DFT results

We ran r2SCAN meta-GGA on the bound F–vacancy pair, with the vacancy on the Ir site, in iridium silicide IrSi (Pnma, orthorhombic) (F coordinated by 1 Si and 1 Ir, vacancy formation energy included, F from HF releasing H2, removed Ir referenced to elemental Ir) (remark: not checked against measurements) and found that its solution energy E_sol excluding zero-point energy is 2.75 eV and its solution energy E_sol including zero-point energy is 2.70 eV.

We ran LAK on r2SCAN geometries on a Ga atom (neighbours O at 1.86, 1.88 and 1.95 Å; nearest metal Zn at 2.93 Å; 1.71 Å from the defect) with the most spin in its sphere at an O vacancy with one H 2.1 Å away (charge 0; as H on metal; the missing O was bonded to 1 Ga and 3 Zn; the metals nearest to the vacant site are Ga at 1.7 Å, Zn at 2.1 Å, Zn at 2.4 Å, Zn at 2.4 Å and Zn at 3.3 Å) in a-GaZnO (Ga:Zn = 1:2) (remark: a learned potential made the glass; it may ionize in a larger cell; this form is never the stable one in HSE06) and found that its s-projected atomic spin population (PAW sphere) is 0.149 electrons, its p contribution to the atom's net spin in its projector augmented-wave (PAW) sphere is 0.098 electrons and its net spin of d character in the atom's projector augmented-wave sphere is 0.001 electrons.

When the first intermediate in the aqueous cleavage of the Si-O bond of Si((CH2)3NH2)(OH)2-OSiH3 (a cluster model of a low-k film or a silane's monolayer) by acid hydrolysis with H3O⁺ (3 further explicit waters, etchant at 1 mol/L, associative path; at this point: adduct) is calculated with ωB97M-V/SMD//B3LYP-D4, the bond order (Wiberg) of the Si–O linkage to the departing fragment is 0.56, the net atomic charge of the silicon centre from intrinsic atomic orbitals is 1.76 e and the intrinsic atomic orbital (IAO) charge of the departing oxygen is -1.02 e.

When the ligand transfer F* + HBr → Br* + HF, which hands Br to a top In atom (originally bonded to 3 O and 3 F) on In2O3(111) (bixbyite, Ia-3, fluorinated surface, 3.4 F/nm²) (1.78 nm² supercell) is calculated with r2SCAN+rVV10, the ΔZPE‡ (separated reactants → TS) is 0.03 eV and the change in zero-point energy from the separated reactants to the separated products is 0.06 eV.